First-principles data

Mo (Im-3m), Ga_Mo defect
functional: RPBE + defect scattering theory
residual resistivity increase per at.% of defects, dilute limit: 5.85 μΩ cm per at.%